At the B2GP-PLYP-D3(BJ)//ωB97X-D3(BJ) level, gaseous CCl4 (name: carbon tetrachloride) (remark: not checked against measurements) shows an adiabatic ionization energy (the cation is in loosely held pieces) of 10.64 eV, an adiabatic electron affinity (the anion is much stretched) of 1.11 eV and an anion vertical detachment energy (the anion is much stretched) of 2.84 eV.